CaNpCl6 [C2/m] | r2SCAN+rVV10 | formation energy per atom: -2.40 eV per atom
NpHI2 [Cm] | r2SCAN+rVV10 | formation energy per atom: -1.22 eV per atom
Zr3CoNi2Al3 [P-62m] | r2SCAN meta-GGA | formation energy per atom: -0.60 eV per atom
Ta4Nb2C5 [C2/m] | r2SCAN meta-GGA | formation energy per atom: -0.71 eV per atom
Co5Ni2Ga [Amm2] | r2SCAN meta-GGA | formation energy per atom: -0.04 eV per atom
Ni8Pt2Si [C2/m] | r2SCAN meta-GGA | formation energy per atom: -0.18 eV per atom
MnIrO4 [P2_1/c] | r2SCAN+U | formation energy per atom: -1.43 eV per atom
Ca3ZnGa3Ge2 [P-62m] | r2SCAN meta-GGA | formation energy per atom: -0.54 eV per atom
Y2ScMgN [P4/mmm] | r2SCAN meta-GGA | formation energy per atom: -0.86 eV per atom
Y2Ga2Te [R-3m] | r2SCAN meta-GGA | formation energy per atom: -1.16 eV per atom
AgAuAl [I4mm] | r2SCAN meta-GGA | formation energy per atom: -0.20 eV per atom
Na2LiI2Br [Cmc2_1] | r2SCAN+rVV10 | formation energy per atom: -1.53 eV per atom